According to transition-state theory on optB88-vdW//r2SCAN+rVV10, the reaction C5H9O2* + H2 → tBuCOOH + H* at a full inhibitor layer of pivalic acid (bound by tBuCOOH + OH* → C5H9O2* + H2O; 3.6 per nm²) on amorphous Al$_{2}$O$_{3}$ surface with an OH density of 7.2 nm⁻² (in-plane cell area 1.11 nm², pressure of the gas 10 Pa) (remark: r2SCAN+rVV10 missed its lab check on layers' densities and losses; a higher saddle may lie on the way; one patch of a glass that a learned potential made; the slab has a lower form) has an Arrhenius E$_{a}$ of the reaction from the adsorbed state at 250 °C of 1.40 eV, a base-10 logarithm of the unimolecular rate constant from the adsorbed state in s⁻¹ at 250 °C of -4.4, a log10(k_−1/s⁻¹) for the reverse step at 250 °C of 10.8 and a lg of the reactive collision probability at the surface at 250 °C of -20.6.